First-principles data

Within vdW-DF3-opt2, V₃B₂ (vanadium boride) (P4/mbm) ((001) biaxial strain, ε = -1.6%) is found to have a near-Fermi-level density of states (DOS, window half-width ≈ 0.2 eV) of 0.335 states/eV per atom, a ΔE vs. the undeformed cell of 9.470 meV atom⁻¹ and an avg. in-plane stress (+ = tension) of -10.10 GPa.

RbGaHf₂O₆ (rubidium gallium hafnium oxide) (P4/mmm) ((110) biaxial strain, ε = +1.5%) was studied in r²SCAN, where its volume per atom equals 14.7 Å³ per atom.